PET-OMat-S (machine-learned potential) predicts that full-Heusler AlFe2Nb [Fm-3m] (+0.75% biaxial strain in the (001) plane) has a lowest optical phonon at the zone centre (negative if imaginary) of 220.9 cm⁻¹.
PBE+D2 predicts that antifluorite Rb2S [Fm-3m] has a lowest optical phonon at the zone centre (negative if imaginary) of 87.82 cm⁻¹, a mean electronic relative permittivity of 3.206, a long-wavelength refractive index (mean over directions) of 1.790 and a birefringence (extraordinary less ordinary index) of 0.000.